{"formula": "orthorhombic La2Ni2Ga", "sg": "Cmmm, no. 65", "case": "(110) slab, 11.3 Å film", "xc": "HSEsol+SOC", "density of states N(E) averaged over approximately EF ± 0.2 eV [states/eV per atom]": 0.502}
{"formula": "orthorhombic MgAl2", "sg": "Fddd, no. 70", "case": "Ge at the Al position (Ge_Al) (next to 8 Al and 4 Mg), 1 in 16", "xc": "PET-OMAD-S (machine-learned potential)", "substitution energy E_sub [eV]": -0.06}
{"formula": "cubic UCo", "sg": "I2_13, no. 199", "case": "(110) slab, 8.8 Å film", "xc": "MACE-MPA-0 (machine-learned potential)", "surface energy σ [J/m2]": 2.13}
{"formula": "cubic boron monophosphide", "case": "Te at the B position (Te_B), 1 in 27", "xc": "WC", "remark": "doubtful", "net μ_spin per cell [μ_B]": 0.000, "largest local magnetic moment (spin contribution) [μ_B]": 0.000}
{"formula": "Ca5Ir3O12", "sg": "P-62m", "case": "Bi substituting for Ir, 1 in 6", "xc": "PET-OMAD-S (machine-learned potential)", "substitution energy E_sub [eV]": -0.47}
{"formula": "rhombohedral Ti2Pd2Sn", "sg": "R-3m, no. 166", "case": "(0001) slab, 9.5 Å film", "xc": "r²SCAN", "calculated band gap Eg [eV]": 0.00}
{"formula": "monoclinic CdSbO2Cl", "sg": "P2_1/m, no. 11", "case": "(010) slab, 8.0 Å film", "xc": "r²SCAN", "mean nearest-neighbour (NN) spacing [Å]": 2.140, "vertical distance between the film's topmost and bottommost nuclei [Å]": 6.547, "shortest interatomic contact [Å]": 1.958}
{"formula": "Nb5C2", "sg": "C2/c", "case": "(001) surface, 13.6 Å film", "xc": "r²SCAN", "density of states N(E) averaged over approximately EF ± 0.2 eV [states/eV per atom]": 0.536}